Calculated properties

HSE06 run on ferroelectric orthorhombic HfO2, pair made of Si substituting for Hf and Ta substituting for Hf (Si_Hf–Ta_Hf), charge -2, spin 1/2, about C1 symmetry, nucleus: Hf with 7 O at 2.03 to 2.25 Å, 3.48 Å from the atom with the most spin (remark: hardly checked against measurements for such a metal; the electron may be partly the host's own; the isotropic part lacks core polarization) finished: isotropic ¹⁷⁷Hf hyperfine coupling a = 11.5 MHz, axial ¹⁷⁷Hf hyperfine coupling b (A∥ = a + 2b) = 0.38 MHz